We ran transition-state theory on HSE06-D3(BJ)//r²SCAN+rVV10 on the reaction O-Si(OEt)3* + H2 → O-SiH(OEt)2* + EtOH (co-reactant's ligand exchange; following O-H* + Si(OEt)4 → O-Si(OEt)3* + EtOH; the grafted Si is bonded to one O of the surface) on α-cristobalite SiO2(101) surface with 4.9 single silanol groups/nm² (1.63 nm² supercell) (remark: r2SCAN+rVV10 missed its lab check on barriers) and found that its log10 of the gas-surface reaction rate per available site (s⁻¹) at a reactant partial pressure of 1 Torr and 100 °C is -23.9, its log10 of the gas-surface reaction rate per available site (s⁻¹) at a reactant partial pressure of 1 Torr and 200 °C is -18.0, its log10 of the gas-surface reaction rate per available site (s⁻¹) at a reactant partial pressure of 1 Torr and 300 °C is -14.2 and its log10 of the gas-surface reaction rate per available site (s⁻¹) at a reactant partial pressure of 1 Torr and 400 °C is -11.5.